{"formula": "FeOsO4", "sg": "C2/m", "xc": "r2SCAN+U", "largest atom-resolved magnetic moment [μB]": 3.87, "magnetisation μ0M [T]": 0.00, "magnitude of the spin polarisation P at the Fermi energy [%]": 0.00, "energetic preference for ferromagnetism over the lowest-lying alternative ordering [meV per magnetic atom]": -11}
{"formula": "ZnCrTiSe3S", "sg": "Cm", "xc": "r2SCAN+rVV10", "remark": "the magnetic order is undecided", "largest atom-resolved magnetic moment [μB]": 2.89, "magnetisation μ0M [T]": 0.29, "energetic preference for ferromagnetism over the lowest-lying alternative ordering [meV per magnetic atom]": 0.0}
{"formula": "CaMn2GeN4", "sg": "Cmmm", "xc": "DFT (r2SCAN)", "largest atom-resolved magnetic moment [μB]": 3.59, "magnetisation μ0M [T]": 0.00, "magnitude of the spin polarisation P at the Fermi energy [%]": 0.00, "energetic preference for ferromagnetism over the lowest-lying alternative ordering [meV per magnetic atom]": -65}
{"formula": "V2NiSbPo", "sg": "P-6m2", "xc": "DFT (r2SCAN)", "largest atom-resolved magnetic moment [μB]": 2.42, "magnetisation μ0M [T]": 0.00, "magnitude of the spin polarisation P at the Fermi energy [%]": 0.00, "energetic preference for ferromagnetism over the lowest-lying alternative ordering [meV per magnetic atom]": -140}
{"formula": "Mn2BiSb", "sg": "Pnma", "xc": "DFT (r2SCAN)", "largest atom-resolved magnetic moment [μB]": 4.02, "magnetisation μ0M [T]": 0.98, "magnitude of the spin polarisation P at the Fermi energy [%]": 12, "energetic preference for ferromagnetism over the lowest-lying alternative ordering [meV per magnetic atom]": 88}
{"formula": "ZnRu2O5", "sg": "Cmcm", "xc": "DFT (r2SCAN)", "largest atom-resolved magnetic moment [μB]": 1.05, "magnetisation μ0M [T]": 0.00, "energetic preference for ferromagnetism over the lowest-lying alternative ordering [meV per magnetic atom]": -3}
{"formula": "Co5Pd3", "sg": "P4/nmm", "xc": "DFT (r2SCAN)", "largest atom-resolved magnetic moment [μB]": 2.26, "magnetisation μ0M [T]": 1.25, "magnitude of the spin polarisation P at the Fermi energy [%]": 71, "energetic preference for ferromagnetism over the lowest-lying alternative ordering [meV per magnetic atom]": 5}
{"formula": "NaBaCr2F9", "sg": "P21/c", "xc": "r2SCAN+U", "remark": "the magnetic order is undecided", "largest atom-resolved magnetic moment [μB]": 2.37, "magnetisation μ0M [T]": 0.00, "energetic preference for ferromagnetism over the lowest-lying alternative ordering [meV per magnetic atom]": -1}
{"formula": "Ti3B", "sg": "Cmcm", "xc": "DFT (r2SCAN)", "largest atom-resolved magnetic moment [μB]": 0.79, "magnetisation μ0M [T]": 0.00, "magnitude of the spin polarisation P at the Fermi energy [%]": 0.00, "energetic preference for ferromagnetism over the lowest-lying alternative ordering [meV per magnetic atom]": -28}
{"formula": "Sr6(O2)7", "sg": "C2/m", "xc": "DFT (r2SCAN)", "remark": "the magnetic order is undecided", "largest atom-resolved magnetic moment [μB]": 0.30, "magnetisation μ0M [T]": 0.07, "magnitude of the spin polarisation P at the Fermi energy [%]": 100}
{"formula": "Mn3AlB", "sg": "Pm-3m", "xc": "DFT (r2SCAN)", "largest atom-resolved magnetic moment [μB]": 2.96, "magnetisation μ0M [T]": 1.67, "magnitude of the spin polarisation P at the Fermi energy [%]": 21, "energetic preference for ferromagnetism over the lowest-lying alternative ordering [meV per magnetic atom]": 57}
{"formula": "HfFe2Pt5", "sg": "I4/mmm", "xc": "DFT (r2SCAN)", "largest atom-resolved magnetic moment [μB]": 3.37, "magnetisation μ0M [T]": 0.74, "magnitude of the spin polarisation P at the Fermi energy [%]": 26, "energetic preference for ferromagnetism over the lowest-lying alternative ordering [meV per magnetic atom]": 11}
{"formula": "Re(NH3)2O(OH)2·2H2O", "sg": "C2", "xc": "r2SCAN+rVV10", "largest atom-resolved magnetic moment [μB]": 1.08, "magnetisation μ0M [T]": 0.00}
{"formula": "Sc3N", "sg": "P6322", "xc": "DFT (r2SCAN)", "largest atom-resolved magnetic moment [μB]": 0.26, "magnetisation μ0M [T]": 0.33, "magnitude of the spin polarisation P at the Fermi energy [%]": 66, "energetic preference for ferromagnetism over the lowest-lying alternative ordering [meV per magnetic atom]": 22}
{"formula": "Sr2Co2ScN3", "sg": "P2/m", "xc": "DFT (r2SCAN)", "largest atom-resolved magnetic moment [μB]": 1.32, "energetic preference for ferromagnetism over the lowest-lying alternative ordering [meV per magnetic atom]": -294}
{"formula": "FeCuGe", "sg": "Pbcm", "xc": "DFT (r2SCAN)", "largest atom-resolved magnetic moment [μB]": 2.75, "magnetisation μ0M [T]": 0.00, "magnitude of the spin polarisation P at the Fermi energy [%]": 0.00, "energetic preference for ferromagnetism over the lowest-lying alternative ordering [meV per magnetic atom]": -67}
{"formula": "FeCoPd2Pt2", "sg": "Amm2", "xc": "DFT (r2SCAN)", "largest atom-resolved magnetic moment [μB]": 3.44, "magnetisation μ0M [T]": 0.92, "magnitude of the spin polarisation P at the Fermi energy [%]": 25, "energetic preference for ferromagnetism over the lowest-lying alternative ordering [meV per magnetic atom]": 35}
{"formula": "D022-ordered CrNi3", "xc": "DFT (r2SCAN)", "largest atom-resolved magnetic moment [μB]": 2.40, "magnetisation μ0M [T]": 0.10, "magnitude of the spin polarisation P at the Fermi energy [%]": 24, "energetic preference for ferromagnetism over the lowest-lying alternative ordering [meV per magnetic atom]": -72}
{"formula": "MnAl3Ge", "sg": "Pmm2", "xc": "DFT (r2SCAN)", "largest atom-resolved magnetic moment [μB]": 3.55, "magnetisation μ0M [T]": 0.00, "magnitude of the spin polarisation P at the Fermi energy [%]": 0.00, "energetic preference for ferromagnetism over the lowest-lying alternative ordering [meV per magnetic atom]": -12}
{"formula": "Ni2ZrS4", "sg": "P4122", "xc": "r2SCAN+rVV10", "largest atom-resolved magnetic moment [μB]": 1.13, "magnetisation μ0M [T]": 0.00, "magnitude of the spin polarisation P at the Fermi energy [%]": 100}
{"formula": "Sr3RuO5", "sg": "P63/mmc", "xc": "DFT (r2SCAN)", "remark": "the magnetic order is undecided", "largest atom-resolved magnetic moment [μB]": 0.31, "magnetisation μ0M [T]": 0.05, "magnitude of the spin polarisation P at the Fermi energy [%]": 22, "energetic preference for ferromagnetism over the lowest-lying alternative ordering [meV per magnetic atom]": 0.0}
{"formula": "Y2Fe2GaGe2Si", "sg": "P1", "xc": "DFT (r2SCAN)", "largest atom-resolved magnetic moment [μB]": 2.66, "magnetisation μ0M [T]": 0.42, "magnitude of the spin polarisation P at the Fermi energy [%]": 13, "energetic preference for ferromagnetism over the lowest-lying alternative ordering [meV per magnetic atom]": 8}
{"formula": "Y2Cr2S5", "sg": "P21/m", "xc": "r2SCAN+rVV10", "largest atom-resolved magnetic moment [μB]": 3.36, "magnetisation μ0M [T]": 0.00, "energetic preference for ferromagnetism over the lowest-lying alternative ordering [meV per magnetic atom]": -28}
{"formula": "LiCoMnO4", "sg": "P4122", "xc": "r2SCAN+U", "remark": "the magnetic order is undecided", "largest atom-resolved magnetic moment [μB]": 2.65, "magnetisation μ0M [T]": 0.54, "energetic preference for ferromagnetism over the lowest-lying alternative ordering [meV per magnetic atom]": 0.0}